DFT results

| formula | case | theory | remark | r_min(W-W) within the cluster [Å] | nearest-neighbour distance to surface Si [Å] | net Bader charge of the cluster [e] | net Hirshfeld spin moment of the cluster [μB] | adhesion energy of the cluster to the support, without cluster relaxation energy (positive = attractive) [eV] |
|---|---|---|---|---|---|---|---|---|
| adsorbed W_5 cluster on the clean (001) surface of C54-type TiSi₂ | lowest heaped or upright form | r²SCAN+rVV10 | the thin slab distorts; the surface is metastable, as it has a lower form | 2.46 | 2.43 | -0.64 | 0.0 | 16.31 |